Task: estimate the HSE06@PBE result for the (110) surface of AgInTe2 (I-42d) (4.5 Å film).
Answer: ionization potential 5.8 eV